Computed values

At the r2SCAN+rVV10 level, a vacuum-separated ZrO2 (100) slab containing 4 cation planes and constructed from the non-centrosymmetric orthorhombic structure (space group Pca2_1) (polar axis along c, 2 H2O adsorbed on each surface per 26 Å² cell) (remark: this method missed its lab check) shows a surface energy (mean of both faces, relative to the crystal and free H2O at 0 K) of -0.09 J/m2 and an energy change from the bare film (per H2O taken up, negative if favorable) of -1.790 eV.

At the r2SCAN+rVV10 level, a t-HfO2 (101) slab in vacuum (P42/nmc, 5 cation layers) (reference cell for hkl: 3.6 × 3.6 × 5.2 Å, adsorbate loading per face: 2 H2O per 45 Å²) (remark: this method missed its lab check; it may have no barrier to the lower form; only metastable) shows a surface energy (mean of both faces, relative to the crystal and free H2O at 0 K) of 0.41 J/m2 and an energy change from the bare film (per H2O taken up, negative if favorable) of -1.604 eV.